Computed values

Task: estimate the rev-vdW-DF2 result for Al2Sn2Si2O11 in P-1 (remark: doubtful: the cell and its end members may not have kept one structure).
Answer: E_mix (ref. Al2Si4O11 and Al2Sn4O11, both P-1) 94.38 meV/atom